Simulation summary

compound & symmetry & case & method & remark & result & experiment \\
\hline
LaMnTiSn$_2$ & I$\bar{4}$m2 & - & DFT-r2SCAN & doubtful & bulk modulus B 71 GPa & - \\
B5PAs4 & R3m & - & SevenNet-l3i5 (machine-learned potential) & - & average volume per atom 13.6 Å³ per atom & - \\
Cd$_6$S$_2$SeTe$_3$ & C2/m & - & DFT-r2SCAN & - & density of states within about 0.4 eV of the Fermi energy 0.225 states/eV per atom & - \\
MnMoAs2 & Pmn21 & spins 90° spiral & DFT-r2SCAN & - & density of states within about 0.4 eV of the Fermi energy 0.604 states/eV per atom; maximum local spin moment 3.405 μ_B & - \\
MnFe$_5$Al$_4$ & P4/mmm & - & PBEsol+DMFT & - & maximum long-time d-shell magnetic moment in the paramagnetic phase 1.858 μ_B; maximum short-time (τ = 0) d-shell moment 2.570 μ_B & - \\
MgZrNi$_2$ & P4/mmm & P4/mmm-type order, 67% pairs of dissimilar atoms & vdW-DF2 & doubtful: it includes the strain energy of another functional's geometry & energy relative to the ordered Fm$\bar{3}$m structure 73.76 meV/atom & - \\
In8P3Sb5 & C222 & - & DFT-PBEsol & - & density of states within about 0.4 eV of the Fermi energy 0.422 states/eV per atom & - \\
CoNiSi4 & Pmmn & +3% biaxial strain in the (100) plane, other dimensions held & DFT-r2SCAN & - & density of states within about 0.4 eV of the Fermi energy 0.202 states/eV per atom; E$_{strained}$ − E$_{unstrained}$ 28.10 meV/atom; average of the two in-plane principal stresses (tension taken as positive) 11.25 GPa & - \\
K$_2$NaZnF$_6$ & I4/m & - & DFT-r2SCAN & doubtful; without LO-TO splitting & highest optical phonon frequency at Γ 487 cm-1 & - \\
LuInTe$_3$ & Cmc2$_1$ & - & r²SCAN+D3(BJ) & - & computed energy gap 1.05 eV & - \\
InCuSb & F$\bar{4}$3m & - & DFT-r2SCAN & - & density of states within about 0.2 eV of the Fermi energy 0.394 states/eV per atom; modulus of rigidity (Hill average) 13.55 GPa; Young's modulus (Voigt–Reuss–Hill average) 38.27 GPa; elastic constant C$_{11}$ 109.6 GPa; elastic constant C$_{12}$ 54.30 GPa; elastic constant C$_{44}$ 8.04 GPa & - \\
ZrNbSe$_4$ & P2/m & - & revTPSS & - & density of states within about 0.2 eV of the Fermi energy 0.439 states/eV per atom & - \\
Pd2Pt2Ni7 & C2/m & on the lattice of Co2Pt2Ni7 & DFT-PBEsol & - & density of states within about 0.4 eV of the Fermi energy 1.449 states/eV per atom; spin polarization near E$_F$ -44.89 %; maximum local spin moment 0.670 μ_B & - \\
Hf$_6$AlGa$_2$N$_3$ & C2/m & - & r²SCAN+SOC & - & density of states within about 0.4 eV of the Fermi energy 0.324 states/eV per atom & - \\
TaSe$_2$ (tantalum diselenide) & R$\bar{3}$m & biaxial ε$_∥$ = +0.8%, (0001) plane & r²SCAN+D3(BJ) & - & lattice parameter along the a axis 3.510 Å; cell parameter along the c axis 19.16 Å; volumetric mass density 8.262 g cm⁻³; avg. NN distance r$_{NN}$ 2.597 Å; shortest Se–neighbor distance in the first coordination shell 2.597 Å; longest Se bond length in the first coordination shell 2.597 Å & unstrained TaSe2 (3R, R-3m): a = 3.428, c = 19.1 Å (phase reported at Ta excess x 0.03-0.25); unstrained TaSe2 (CdCl2 type, R-3m): density 8.593 g/cm³ (powder, X-ray density) \\
IrHgTe4 & P2/m & - & DFT-HSE06 & doubtful: it includes the strain energy of another functional's geometry & heat of formation -0.20 eV/atom & - \\
TiNbAlC & P$\bar{3}$m1 & P$\bar{3}$m1-type order, 17% pairs of dissimilar atoms & WC & doubtful: it includes the strain energy of another functional's geometry & heat of formation -0.70 eV/atom & - \\
HfZr$_2$Pt$_4$Sb$_4$ & I$\bar{4}$2m & - & PET-OMAD-S (machine-learned potential) & - & elastic constant C$_{44}$ 49.86 GPa; Poisson's ratio (Hill) 0.328; longitudinal wave speed c$_L$ in a polycrystal 3.999 km s⁻¹; transverse acoustic velocity v$_T$ in polycrystalline form 2.023 km s⁻¹; θ$_D$^el 238.4 K & - \\
C$_{18}$H$_{12}$N$_2$O$_2$ & P$\bar{1}$ & - & DFT (LDA) & - & electron band mass 4.10 m_0 & - \\
LaRu$_2$GeSi & I4mm & biaxial ε$_∥$ = +2.25%, (001) plane & SCAN & - & density of states within about 0.2 eV of the Fermi energy 0.426 states/eV per atom & - \\
Ag$_2$PtF$_6$ & P$\bar{3}$m1 & - & DFT-PBEsol & without LO-TO splitting & highest optical phonon frequency at Γ 558 cm-1 & - \\
ScTa$_3$O$_9$ & Pnma & - & DFT-PBEsol & - & transverse acoustic velocity v$_T$ in polycrystalline form 3.187 km s⁻¹; θ$_D$^el 473.4 K & - \\
AgNa2VSe4 & I-42m & - & DFT-PBEsol & - & heat of formation -0.60 eV/atom & - \\
Hf2IrAl5 & C2/m & - & PET-OMat-S (machine-learned potential) & - & average volume per atom 17.2 Å³ per atom & - \\